DFT results

With B3LYP, we obtain for CaZr(AsO4)2 (I-4m2) a computed E_gap of 5.83 eV.
With r2SCAN, we obtain for Sr5LaO6 (C2/m) a computed E_gap of 0.00 eV.
With HSE06, we obtain for Ag6HgSiSe6 (Pmn21) a computed E_gap of 1.00 eV. Experiment gives Ag6HgSiSe6 (orthorhombic γ-phase) a band gap of 1.0 eV.
Calculations on sodium yttrium bromide (Na3YBr6) (P21/c) with HSE06 yield a computed E_gap of 5.54 eV.